Simulation summary

We ran rSCAN on Rb2Al2AsP (space group P2/c) (2/2 superlattice) (remark: doubtful: it includes the strain energy of another functional's geometry) and found that its formation enthalpy is -0.6 eV/atom. When Cr4AsP (space group P4/nmm) (2 + 2 superlattice) is calculated with PBEsol (remark: not the ground state), the volume per atom is 14 Å3/atom. When ordered Zr0.5Hf0.5Si (space group Pmn21) is calculated with PBEsol, the volume per atom is 17 Å3/atom. When Nb2IrPtSi2 (space group Pmc21) (1 + 1 superlattice) is calculated with TM, the DOS within ~0.4 eV of E_F is 0.478 states/eV per atom.